## CO2 (Pnma), at 4 GPa
HSE06+D3 results
computed energy band gap: 8.66 eV

## Hf5Al (P-62m), on the lattice of Ti5Al
DFT-r2SCAN results
average nearest-neighbor distance: 2.822 angstrom
Hf-site bond length averaged over the 12 nearest neighbours: 2.885 angstrom

## SmIr3B (Pm-3m)
DFT-r2SCAN results
formation energy from the elements: -0.47 eV per atom

## Sr2LaNbO6 (C2/m)
DFT-PBEsol results
cell volume per atom: 14.9 Å³/atom